First-principles data

Calculations on YMgSn2 (P4/mmm) with r2SCAN meta-GGA yield a permittivity at 633 nm (ε1) of -8.5 and a permittivity at 633 nm (ε2) of 14.

With r2SCAN meta-GGA, we obtain for Ca$_2$PtAu$_3$Al$_4$ (P$\bar{4}$m2) a mean Bader charge (Ca) of 1.45 e, a mean Bader charge (Pt) of -2.09 e, a mean Bader charge (Au) of -2.53 e and a mean Bader charge (Al) of 1.70 e.

Calculations on SrRh$_2$GeSi (P4/nmm) with r2SCAN meta-GGA yield a width of hyperbolic range of 0.00 eV and a mean interband ε2 from 800 to 2500 nm of 45.

With r2SCAN meta-GGA, we obtain for La3MgPt8 (R3m) a mean interband ε2 from 800 to 2500 nm of 42.